When gaseous GaMe3(thf) (name: trimethyl(tetrahydrofuran)gallium) is calculated with r2SCAN-D4//ωB97X-D3(BJ) (remark: not checked against measurements; the ion is at best metastable), the VDE (fragmented anion, loosely held together) is 0.95 eV.

When gaseous Ga(OH)(Me-amd)2 (name: bis(N,N'-dimethylacetamidinato)(hydroxo)gallium) is calculated with ωB97M-V//ωB97X-D3(BJ) (remark: not checked against measurements; the ion is at best metastable), the vertical detachment energy (VDE) of the structurally rearranged anion is 2.51 eV.